Simulation summary

1. single W adatom on Cu(100) with Cr in a quarter of its top layer: r²SCAN+rVV10 (remark: this method missed its lab check on metal adatoms; the adatom is metastable, as it's lower once it enters or rearranges the surface; functionals disagree on its spin; the added element's arrangement is assumed) adsorption energy from the free atom (negative if bound) -4.306 eV
2. monoclinic ZrO2 (P21/c), C on O's site, on the O site with 3 Zr neighbours at a mean 2.09 Å, net spin 2 μB at charge +2 and 1 μB at charge +1, in a metastable form at charge +2: DD-r²SCAN (remark: one charge is never the lowest (negative U)) mass-weighted displacement ΔQ between the charge states (+2/+1) 2.09 amu^½ Å, largest displacement of an atom between the charge states (+2/+1) 0.12 Å
3. the gas-phase ligand exchange RuF5 + TiCl4 → RuClF4 + TiCl3F: collision theory for hard spheres 5 Å across (remark: not checked against measurements; no saddle was found, and the real rate may be far lower; one step's saddle wasn't found in DFT) log10 of an upper bound on the rate constant in cm³ molecule⁻¹ s⁻¹ (100 °C, high-pressure limit) -9.6, log10 of an upper bound on the rate constant in cm³ molecule⁻¹ s⁻¹ (200 °C, high-pressure limit) -9.6, log10 of an upper bound on the rate constant in cm³ molecule⁻¹ s⁻¹ (300 °C, high-pressure limit) -9.6, log10 of an upper bound on the rate constant in cm³ molecule⁻¹ s⁻¹ (400 °C, high-pressure limit) -9.5
4. OH-terminated amorphous InGaZnO<sub>4</sub> (6.9 OH nm⁻²), band of the O-H stretch of weakly hydrogen-bonded OH bonded to Ga (one mode per cell) at the reacting site before the step O-GaMe2* + H2O → O-GaMe(OH)* + CH4 (earlier: GaMe3 binds at O-H and loses Me as CH4), supercell cross-section 1.2 nm²: r²SCAN+rVV10 (remark: not checked against measurements; one small patch, and a learned potential made the glass) infrared intensity (per cell, field normal to the surface) 1.4 km/mol
5. 4H-SiC (P63mc), vanadium (V, which isn't a vacancy) on Si's site next to a vacancy of C, 4H polytype, charge +1, spin 1, on the hexagonal site of C and the hexagonal site of Si, about C3v symmetry, nucleus: C with 4 Si at 1.86 to 1.91 Å, 3.48 Å from the atom with the most spin, mean of 6 alike: hybrid DFT (HSE06) isotropic ¹³C hyperfine coupling a 2.25 MHz, axial ¹³C hyperfine coupling b (A∥ = a + 2b) 1.30 MHz, net spin on the atom (in its Voronoi cell) 0.019 electrons, net s spin on the atom (in its PAW sphere) 0.001 electrons, net p spin on the atom (in its PAW sphere) 0.011 electrons
6. Co(CH<sub>2</sub>CHCH<sub>2</sub>)(CO)<sub>3</sub>* → Co(CO)<sub>3</sub>* + CH<sub>2</sub>CHCH<sub>2</sub>* step on Si-terminated CoSi<sub>2</sub>(111) already holding 5.4 CH<sub>3</sub>* per nm², cell cross-section 1.49 nm^2: harmonic transition-state theory on rev-vdW-DF2 (remark: this method missed its lab check on clean surfaces' barriers; the barrier may be far too high, as the path may not begin at the reactant's lowest pose; the surface itself rearranges; a lower path may have been missed; may be too fast, as any rise to the separated fragments isn't counted) log10 of the reaction probability per collision from the gas (300 °C, if the layer doesn't block it) -7.8
7. Si<sub>3</sub>N<sub>4</sub>(0001) (β phase, NH<sub>2</sub>: 6.0 nm⁻², NH: 6.0 nm⁻²), Si atom (in I3Si; bonded to 3 I, and to N of the surface) of the adsorbed product of the step N-H* + SiI4 → N-SiI3* + HI, adsorbed at a surface density of 0.67 × 10¹⁴ per cm²: HSE06 ΔSCF on r²SCAN+rVV10 geometries (remark: not checked against measurements; the product may have lower forms) core-level Si 2p3/2 binding-energy shift (relative to Si bonded to 4 I in gaseous SiI4) -2.13 eV
8. 2H-AlN, carbon substitutional on aluminum (C<sub>Al</sub>), total spin moment of 0 μB in the -1 charge state and 1 μB in the -2 charge state, with a metastable structure in the -1 charge state: DFT (r2SCAN) (remark: it has rearranged away from the named sites; one charge is never the lowest (negative U)) mass-weighted displacement ΔQ between the charge states (-1/-2) 4.64 amu^½ Å, largest displacement of an atom between the charge states (-1/-2) 0.90 Å
9. initially bare cubic TaN(100), after adsorbing 5.2 F per nm², reaction 1/2 F2(g) → F(surface), 0.77 nm² cell: r²SCAN+rVV10 (remark: not checked against measurements; r2SCAN+rVV10's magnetism here may be an artefact; the starting surface has a lower form) mean reaction energy (from zero up to this coverage) -4.87 eV, mean reaction energy (from 2.6 per nm² up to this coverage) -4.84 eV
10. Co atom dissolved interstitially in amorphous Nb<sub>2</sub>O<sub>5</sub>, total charge 0, sample mean over the set of cells: DD-PBE0 on r²SCAN geometries (remark: not checked against measurements; a learned potential made the glass; charge or spin leaves the guest in some cells; an electronic state is unsure) barrier to migrate 10 Å from its lowest site 0.88 eV
11. alpha-Al2O3 (R-3c), N on O's site next to a vacancy of O, net spin 0 μB at charge +3 and 1 μB at charge +2, in a metastable form at charge +3: DFT (r2SCAN) (remark: one charge would lose its carrier to a band; from an extrapolated curve; such values missed their lab check) relaxation energy (charge +3, from the geometry of charge +2) 1.44 eV
12. In-Zn-O in the amorphous phase (In:Zn at. ratio 1:2), O atom (bonded to 3 In; 3.24 Å from the defect) at an O vacancy holding one H (charge +1; as H on metal; the missing O was bonded to 2 In and 2 Zn; nearest metals Zn at 1.9 Å, In at 2.3 Å, Zn at 2.6 Å, In at 2.7 Å and Zn at 3.1 Å): LAK on r²SCAN geometries (remark: such values missed their lab check; a learned potential made the glass) quadrupole coupling C_Q of ¹⁷O 3.97 MHz
13. conversion of adsorbed CH<sub>2</sub>CHCHCH and adsorbed oxygen into adsorbed CH<sub>2</sub>CHCCH and adsorbed OH on Ir(100): optB88-vdW//rev-vdW-DF2 (remark: the same calculation in rev-vdW-DF2 missed its lab check) activation barrier from the separately adsorbed reactants 1.39 eV
14. zinc-blende InP (F-43m), cadmium–tin defect pair (Cd<sub>In</sub>–Sn<sub>In</sub>), charge 0, atom: Cd with 4 P at 2.54 to 2.58 Å, part of the defect: HSE06 ΔSCF on r²SCAN geometries (remark: such values missed their lab check, which had only other elements; one k-point can split like atoms by about 0.3 eV) core-level Cd 3d binding-energy shift (relative to Cd on In's site at charge -1) 0.30 eV
15. o-HfO<sub>2</sub> (Pca2<sub>1</sub>), strontium–hydrogen defect pair (Sr<sub>Hf</sub>–H<sub>i</sub>), charge 0, spin 1/2, about C1 symmetry, nucleus: Hf with 7 O at 2.01 to 2.27 Å, 3.99 Å from the atom with the most spin: DD-PBE0 on HSE06 geometries (remark: this charge is never the stable one; the electron may be partly the host's own; the isotropic part lacks core polarization) isotropic ¹⁷⁷Hf hyperfine coupling a 19.8 MHz, axial ¹⁷⁷Hf hyperfine coupling b (A∥ = a + 2b) 4.90 MHz
16. GaN (P63mc), recoiling N atom, wurtzite structure, bonded to 4 Ga, 192-atom cell at 0 K, kicked about 3° off the line of one of its bonds, away from that neighbour, 68° from pointing at a bonded neighbour, 107° from the c axis, on a line that passes 1.4 Å from the N atom 4.3 Å ahead: r²SCAN molecular dynamics (remark: not checked against measurements) threshold displacement energy (for any lasting damage) 16.4 eV, threshold displacement energy (for a Frenkel pair, not necessarily of the struck atom) 16.4 eV